Simulation summary

| crystal | symmetry | case | theory | remark | result |
|---|---|---|---|---|---|
| reaction Mo((CH3)3CN)Cl2* → Mo((CH3)3CN)Cl* + Cl* on Mo(110) | - | - | rev-vdW-DF2 | this method missed its lab check; a bond is so stretched that an adsorbate may be little more than its pieces; no saddle, as the path falls straight to the products; the top lies below the separated reactants or products | energy of the proposed path's top above the adsorbed reactant -0.08 eV |
| hydrolysis of the W–O bond in the WO<sub>3</sub> cluster model WO<sub>2</sub>(OH)-OWO<sub>2</sub>OH by H2O in aqueous solution | - | microsolvated by 6 additional waters, hydrolysis in pure water | LC-ωPBE-D3(BJ)/SMD//B3LYP-D4 | this method missed its lab check; the change with temperature is unreliable; the metal has fewer neighbors than in many solids, so may react far more easily than its film; the metal may hold too few waters; ωB97M-V's barriers on metals are below measured ones; forms with a further bridge, which can be much lower, were left out | log10 of the Eyring rate per bond in s⁻¹ (80 °C, in pure water) 5.1; log10 of the Eyring rate per bond in s⁻¹ (160 °C, in pure water) 6.4 |
| AlN | - | zinc atom occupying an aluminum lattice site complexed with a zinc atom occupying an aluminum lattice site, charge +1, spin 3/2, about Cs symmetry, nucleus: Al with 4 N at 1.87 to 1.91 Å, 1.91 Å from the atom with the most spin, mean of 2 alike, the lower in isotropic coupling's size of 2 such | hybrid DFT (HSE06) | the isotropic part lacks core polarization | isotropic ²⁷Al hyperfine coupling a -7.63 MHz; axial ²⁷Al hyperfine coupling b (A∥ = a + 2b) 0.35 MHz |
| (V_O + H) complex near the interface of a HfO<sub>2</sub>/SiO<sub>2</sub> stack on a Si(001) substrate | - | 0.1 Å inside the amorphous SiO<sub>2</sub> layer from interface 1, the top (001) Si face | hybrid DFT (HSE06) | one site in one model | net spin moment (charge state 0) 1 μB; length of the H atom's shortest bond, to Si (charge state 0) 1.497 Å; intrinsic atomic orbital (IAO) charge of the H atom (charge state 0) -0.15 e; largest Hirshfeld spin of one atom, on Si (charge state 0) 0.49 μB |
| Ta | P4<sub>2</sub>/mnm | interstitial helium atom, alternative low-energy site, He coordinated by 4 Ta, 1.83 Å from the nearest ideal Ta position | DFT (r2SCAN) | rough, from a coarse k-mesh | relaxation volume 5.2 Å³ |
| orthorhombic F<sub>3</sub>Y | - | bromine atom occupying a fluorine lattice site, occupying the 4c position, with site-to-neighbor distances to 3 Y and 8 F averaging 2.63 Å | DFT (r2SCAN) | - | local moment on the Br atom (charge +1, in its PAW sphere) 0.56 μB; local moment on the Br atom (charge -3, in its PAW sphere) 0.00 μB |
| wurtzite ZnO | P63mc | S on O's site next to S on O's site, charge +1, spin 1/2, about Cs symmetry, nucleus: Zn with 3 O at 1.94 to 1.95 Å and 1 S at 2.29 Å, 2.29 Å from the atom with the most spin, mean of 2 alike | DD-PBE0 on HSE06 geometries | this charge is never the stable one; the isotropic part lacks core polarization | isotropic ⁶⁷Zn hyperfine coupling a -5.81 MHz; axial ⁶⁷Zn hyperfine coupling b (A∥ = a + 2b) -0.53 MHz |
| O<sub>6</sub>Pb<sub>2</sub>TiZr | R3m | interstitial silver atom | DD-RSH-CAM | a lower state may be missing; less sure for a partly filled d or f shell; this method missed its lab check | transition level above valence band (+3/+2) 0.87 eV; transition level below conduction band (+3/+2) 3.54 eV; transition level above valence band (+2/+1) 1.27 eV; transition level below conduction band (+2/+1) 3.15 eV; transition level above valence band (+1/-1) 3.24 eV; transition level below conduction band (+1/-1) 1.17 eV |
| surface reaction SiH<sub>2</sub>Cl<sub>2</sub>(ad) → SiH<sub>2</sub>Cl(ad) + Cl(ad) on the Si termination of tetragonal WSi<sub>2</sub>(112) in the presence of preadsorbed Si (14.5 atoms per nm²) | - | simulation cell of 1.24 nm² in the surface plane | harmonic transition-state theory on r2SCAN+rVV10//rev-vdW-DF2 | the same calculation in rev-vdW-DF2 missed its lab check on clean surfaces' barriers; the surface itself rearranges; the layer rearranges into a lower form than its reference; the search may have missed a lower arrangement of the layer | log10 of the backward rate constant in s⁻¹ (300 °C, per site at unit coverages) -4.1; log10 of the reaction probability per collision from the gas (300 °C) -3.7 |
| Si–Ge bond oxidation in Si(OH)<sub>3</sub>-GeH<sub>3</sub> (SiGe model cluster) by aqueous ClO⁻ | - | one-step oxidation pathway at c<sub>etchant</sub> = 1 M, model with 3 additional explicit H₂O | r2SCAN-D4/SMD//B3LYP-D4 | this method missed its lab check; the change with temperature is unreliable; only the oxidant's O transfer was searched, and its Cl transfer may be much faster; ωB97M-V's barriers for Ge and SiGe are far above those from measured etch rates | log10 of the Eyring rate per bond in s⁻¹ (80 °C, 1 mol/L of etchant) 6.2 |
| in-plane C diffusion at the Ir(111)/TiN(111) coincidence interface (Ti-terminated TiN) | - | 16:13 coincidence cell, rotation angle 13.9°, TiN strained by 0.8% and 0.8% | DFT (PBEsol) | the same calculation in r2SCAN missed its lab check; an idealized interface; metastable, as the host can rebuild around the defect | energy of the substitutional C above the most stable state of C there 2.63 eV |
| C | Fd-3m | substitutional arsenic complexed with an interstitial hydrogen atom, net spin moment: 0 μB for charge +2, 1 μB for charge +1 | DFT (r2SCAN) | the pair isn't bound at some charges; this method missed its lab check | transition level above valence band (+2/+1) 0.09 eV; transition level below conduction band (+2/+1) 4.27 eV |
| the gas-phase dissociation Ge(hmds)(OH) → Ge(hmds) + OH | - | hmds: bis(trimethylsilyl)amido | r2SCAN-D4//ωB97X-D3(BJ) | not checked against measurements | bond dissociation energy at 0 K 4.28 eV |
| In-Ga-Zn oxide (amorphous, 3:2:1 metal atomic ratio) | - | O atom (bonded to 1 In, 1 Ga and 1 Zn; 2.46 Å from the defect) at an O vacancy (charge +2; the missing O was bonded to 1 In, 2 Ga and 1 Zn; nearest metals In at 2.3 Å, Ga at 2.3 Å, Ga at 2.4 Å, Zn at 2.9 Å and Ga at 3.0 Å) | HSE06 on r2SCAN geometries | such values missed their lab check; a learned potential made the glass | quadrupole coupling C_Q of ¹⁷O 5.47 MHz |
| third transition state of the Si-O cleavage reaction in the aqueous etching of SiO<sub>2</sub> by HF (modeled with the Si(OH)<sub>3</sub>-OSi(OH)<sub>3</sub> cluster) | - | 4 further explicit waters, etchant at 1 mol/L, associative path; at this point: Si-O breaks | ωB97M-V/SMD//B3LYP-D4 | - | Si-O Wiberg bond order (bond to the leaving group) 0.21; intrinsic atomic orbital charge on the central Si 1.95 e; intrinsic atomic orbital charge on the leaving O -0.88 e |
| Si | Fd-3m | In substituting for Si at the vacancy-type Frank partial dislocation, Burgers vector 1/3⟨111⟩, line along ⟨110⟩, fault plane (111), core structure: 5/7 ring, with every atom fourfold, one defect per 15.4 Å of line | DFT (r2SCAN) | - | distance from In to its nearest atom (in the bulk, charge -1) 2.51 Å; Löwdin charge of In (in the bulk, charge -1) -0.07 e |